Calculated properties

PBE+D3 run on monoclinic Ag2CO3 (disilver carbonate) [P21/m, no. 11] finished: electron effective mass = 0.74 m_0